compound  space group  system  functional  result
rhombohedral InAl4N5  R3m  -  LAK  directional harmonic mean hole mass ⟨1/mh*⟩⁻¹ 0.804 m_0
zircon-type ZrSiO4  -  uniaxially strained by -1.5% along [110]  PBE0@PBE  calculated Eg^dir 7.825 eV